First-principles data

GFN1-xTB (tight binding) gives Hf1 N8 Si5 (R-3m) a hole effective mass m<sub>h</sub>* harmonically averaged over directions of 1.025 m0, a Hill shear modulus of 153.5 GPa, a VRH-averaged elastic modulus E of 374.6 GPa, an elastic constant C<sub>11</sub> of 435.4 GPa and an elastic constant C<sub>12</sub> of 94.66 GPa. DFT-LDA predicts that Al2InGaO6 (P-3m1) (+1.5% uniaxial strain along [0001]) (remark: doubtful) has a hole effective mass m<sub>h</sub>* harmonically averaged over directions of 1.516 m0. DFT (PBEsol) predicts that Ga1 N4 Sc2 Y1 (R3m) has a hole effective mass m<sub>h</sub>* harmonically averaged over directions of 0.633 m0. rev-vdW-DF2 predicts that Se3 Te1 W2 (P3m1) (at 4 GPa) has a hole effective mass m<sub>h</sub>* harmonically averaged over directions of 0.884 m0. DFT (PBEsol) gives Ta2O5 (Pmmn) (+2.25% biaxial strain in the (001) plane, other dimensions held) a hole effective mass m<sub>h</sub>* harmonically averaged over directions of 2.266 m0, an energy relative to the unstrained structure of 23.30 meV/atom and a mean biaxial stress (tension positive) of 11.76 GPa. PBE+D3(BJ) gives Cl1 I3 In4 (P3m1) (remark: doubtful: the gap is so narrow that the bands may be inverted) a hole effective mass m<sub>h</sub>* harmonically averaged over directions of 0.972 m0. Experiment gives unstrained O2 Ti1 (anatase, I41/amd) a hole mass of 0.8 m_e (298 K). DFT (PBE) predicts that O2 Ti1 (Fm-3m) (on the lattice of ZrO2) has a hole effective mass m<sub>h</sub>* harmonically averaged over directions of 0.571 m0. RPBE gives Ca1 K1 Nb1 O6 Zr1 (F-43m) (remark: doubtful) a hole effective mass m<sub>h</sub>* harmonically averaged over directions of 1.435 m0. rSCAN gives Al1 N2 Sc1 (R-3m) (+3% uniaxial strain along [11-20]) a hole effective mass m<sub>h</sub>* harmonically averaged over directions of 0.472 m0, an energy relative to the unstrained structure of 10.20 meV/atom and a σ (uniaxial, tension positive) of 11.01 GPa. DFT (PBEsol) predicts that Ge1 Si5 (Imm2) (+3.6% shear strain between [100] and [001]) (remark: doubtful: the gap is so narrow that the bands may be inverted) has a hole effective mass m<sub>h</sub>* harmonically averaged over directions of 0.205 m0. rSCAN predicts that a sheet of CdF2 has a hole effective mass m<sub>h</sub>* harmonically averaged over directions of 1.741 m0. PBE+D3(BJ) predicts that CuGaBr4 (C2/m) (remark: doubtful) has a hole effective mass m<sub>h</sub>* harmonically averaged over directions of 1.519 m0. Experimentally, unstrained GaP (phase not stated) has a hole mass of 0.6 m_e (4 K). TASK predicts that hexagonal GaP (-1.5% biaxial strain in the (0001) plane) has a hole effective mass m<sub>h</sub>* harmonically averaged over directions of 0.304 m0. DFT (PBE) predicts that Be1 Cd1 Hg1 Te3 (P3m1) (+1.5% uniaxial strain along [1-100], other dimensions held) has a hole effective mass m<sub>h</sub>* harmonically averaged over directions of 0.120 m0, an energy relative to the unstrained structure of 1.178 meV/atom and a σ (uniaxial, tension positive) of 0.858 GPa. In experiments on unstrained SiC (α, hexagonal, P63mc), the hole mass is 1 m_e. DFT (PBEsol) gives 24R-SiC (R3m) (+1% biaxial strain in the (0001) plane) a hole effective mass m<sub>h</sub>* harmonically averaged over directions of 0.520 m0, an energy relative to the unstrained structure of 3.712 meV/atom and a mean biaxial stress (tension positive) of 5.709 GPa. DFT (PBEsol) gives Hf1 O8 Zr3 (P-4m2) (+1.2% uniaxial strain along [001]) (remark: doubtful) a hole effective mass m<sub>h</sub>* harmonically averaged over directions of 1.270 m0.